| Compound | Case | Functional | Remark | 0 K thermochemical limit for the reaction [eV] |
|---|---|---|---|---|
| the gas-phase dissociative ionization e⁻ + CoH(CO)3 → Co(CO)3⁺ + H + 2 e⁻ | - | r²SCAN-D4//ωB97X-D3(BJ) | not checked against measurements | 10.18 |
| gas-phase dissociative ionization e⁻ + MoCp → Mo⁺ + Cp + 2 e⁻ | - | ωB97M-V//ωB97X-D3(BJ) | not checked against measurements | 9.29 |
| gas-phase ion-pair formation e⁻ + ZnMe(SiMe3) → Zn(SiMe3)⁺ + CH3⁻ + e⁻ | - | r²SCAN-D4//ωB97X-D3(BJ) | not checked against measurements | 8.94 |
| gas-phase dissociative ionization e⁻ + MoO2Cl(OtBu) → MoO2Cl + OtBu⁺ (rearranged) + 2 e⁻ | - | r²SCAN-D4//ωB97X-D3(BJ) | not checked against measurements | 10.31 |
| gas-phase DI process e⁻ + Ru(CO)2(NH3) → 2e⁻ + Ru(CO)(NH3)⁺ + CO | - | r²SCAN-D4//ωB97X-D3(BJ) | not checked against measurements; a ground state's spin is unsure | 9.06 |
| gas-phase dissociative electron attachment e⁻ + C2H3F → CH2=CF⁻ + H | parent molecule: fluoroethylene | CCSD(T)//ωB97X-D3(BJ) | not checked against measurements | 3.27 |
| the gas-phase dissociative electron attachment e⁻ + IrCl → Ir + Cl⁻ | - | CCSD(T)//ωB97X-D3(BJ) | not checked against measurements | -0.07 |
| gas-phase ion-pair formation e⁻ + Si(NMe2)3(OiPr) → Si(NMe2)2(OiPr)⁺ + NMe2⁻ + e⁻ | - | B2GP-PLYP-D3(BJ)//ωB97X-D3(BJ) | not checked against measurements | 8.89 |
| gas-phase dissociative ionization e⁻ + RhCp(SMe2) → Rh(SMe2) + Cp⁺ + 2 e⁻ | - | B2GP-PLYP-D3(BJ)//ωB97X-D3(BJ) | not checked against measurements; a ground state's spin is unsure | 11.41 |
| the gas-phase dissociative electron attachment e⁻ + CoCl2(OH) → CoCl(OH)⁻ + Cl | - | B2GP-PLYP-D3(BJ)//ωB97X-D3(BJ) | not checked against measurements; spin-contaminated | 0.08 |
| gas-phase dissociative ionization e⁻ + GeH3(tBu) → GeH3⁺ + tBu + 2 e⁻ | - | ωB97M-V//ωB97X-D3(BJ) | not checked against measurements | 10.83 |
| gas-phase dissociative electron attachment e⁻ + Nb(NEt2) → Nb + NEt2⁻ | - | ωB97M-V//ωB97X-D3(BJ) | not checked against measurements | 2.63 |
| gas-phase ion-pair formation e⁻ + OiPr → iPr⁺ + O⁻ + e⁻ | parent molecule: isopropoxyl radical | PBE0-D3(BJ)//ωB97X-D3(BJ) | not checked against measurements | 9.90 |
| gas-phase negative ion formation via e⁻ + Ti(SiCl3)Cl3 → Ti(SiCl3)Cl2⁻ + Cl | - | ωB97M-V//ωB97X-D3(BJ) | not checked against measurements | 1.09 |
| dissociative (e,2e) reaction of gas-phase MoH2Cl leading to neutral MoH2 and the Cl⁺ ion | - | CCSD(T)//ωB97X-D3(BJ) | not checked against measurements | 16.81 |
| gas-phase dissociative electron attachment e⁻ + GeH2(NMe3) → GeH2⁻ + NMe3 | - | r²SCAN-D4//ωB97X-D3(BJ) | not checked against measurements | -0.01 |